DFT results

formula, symmetry, system, method, surface energy [J/m²]
SrWO₄, No. 36, "(110) surface, 3.7 Å film", r2SCAN, 0.4
Ti₄CuSi₄, No. 12, "(010) surface, 5.4 Å film", r2SCAN, 2.5
NiPtBi₂, No. 164, "(101̄0) surface, 11.1 Å film", r2SCAN, 0.7
CoNi₂Al₄, No. 166, "(0001) surface, 6.5 Å film", MACE-MPA-0 (machine-learned potential), 1.6